crystal & space group & case & functional & a-axis length [Å] & b-axis lattice constant [Å] & c lattice constant [Å] & average nearest-neighbor distance at the 4-coordinate dopant site [Å] & per-atom volume change ΔV/V$_0$ [%] \\
\hline
ordered Mg$_{1.5}$Zn$_{0.5}$SnO$_3$ & No. 6 & Sb incorporated on the Sn sublattice (site 1 of 2), 1 in 4 & r2SCAN+D3(BJ) & 3.686 & 4.162 & 10.00 & 2.263 & 1.502 \\